We ran r2SCAN + transition-state theory with a kT/h prefactor on silicon dangling bond with two Si neighbors and one O neighbor, near the interface between Si(001) and SiO2 (1.2 Å into the Si from interface 1, total charge +1, reaction: Si-H + H on an anion → bare Si + H2) (remark: one path at one site in one model; the reactants have a lower arrangement; the same calculation in HSE06 missed its lab check) and found that its common logarithm of the forward rate coefficient in s⁻¹, with zero-point correction, at 125 °C is 5.4 and its common logarithm of the forward rate coefficient in s⁻¹, with zero-point correction, at 400 °C is 8.7.
When the aluminum vacancy next to a substitutional nitrogen impurity at the oxygen site in theta-aluminium oxide (charge +1, spin 1/2, on the Al site with 4 O at a mean 1.77 Å and the O site with 3 Al at a mean 1.83 Å, about C1 symmetry, nucleus: Al with 6 O at 1.83 to 2.07 Å, 3.12 Å from the atom with the most spin) is calculated with DD-PBE0 on HSE06 geometries (remark: the isotropic part lacks core polarization), the ²⁷Al isotropic hyperfine coupling constant is 14.4 MHz and the ²⁷Al anisotropic hyperfine constant b (A∥ = a + 2b) is 2.37 MHz.
When the band of the O-H stretch of hydrogen-bonded OH bonded to Hf and Si (one mode per cell) at the reacting site after the step O-H* + HfI4 → O-HfI3* + HI on hydroxylated α-cristobalite SiO2(101) (single silanols, 4.9 OH/nm²) (cell covering 1.6 square nanometres) is calculated with HSE06-D3(BJ) (remark: such values missed their lab check in r2SCAN+rVV10; the product may have lower forms), the ν̃_harm is 3607 cm-1.
When an O atom (bonded to 4 In; 2.88 Å from the defect) at an O vacancy holding one H (charge -1; as H on metal; the missing O was bonded to 3 In; nearest metals In at 1.9 Å, In at 2.0 Å, In at 2.4 Å, In at 3.0 Å and Ga at 3.5 Å) in amorphous In-Ga-Zn-O (In:Ga:Zn = 3:2:1) is calculated with LAK on r2SCAN geometries (remark: such values missed their lab check; a learned potential made the glass; metals trap two of the electrons, and in HSE06 such forms are almost never as stable as charge +1), the oxygen-17 quadrupolar coupling C_Q is -2.62 MHz.